{"formula": "tetragonal WReO6", "sg": "P4/mmm", "case": "input geometry: Pmm2, No. 25", "xc": "DFT (PBE)", "DOS within ~0.4 eV of EF [states/eV per atom]": 0.167, "ΔE relative to P4/mmm [meV/atom]": 0.00}